[transition-state theory on HSE06-D3(BJ)//r2SCAN+rVV10] amorphous HfO2 with 6.7 OH per nm², carrying the product of O-H* + Ru(PhEt)(Et-chd) → O-Ru(PhEt)(Et-chd·H)*, reaction Ru(PhEt)(Et-chd·H)* + H2 → RuH(PhEt)(Et-chd·H)* + H* (with that H on an atom that held the fragment), 1.19 nm² cell, gas at 10 Pa (remark: not checked against measurements; a lower path may exist; one patch of a glass that a learned potential made; the precursor's own reaction is doubtful; the product can fall back, so it assumes a further step that takes 1 s; with estimated vibrations): log10 of the net turnover frequency in s⁻¹ at 150 °C, neglecting competing reactions = -20.5, log10 of the net turnover frequency in s⁻¹ at 250 °C, neglecting competing reactions = -18.6, log10 of the net turnover frequency in s⁻¹ at 350 °C, neglecting competing reactions = -17.3, log10 of the net turnover frequency in s⁻¹ at 450 °C, neglecting competing reactions = -16.4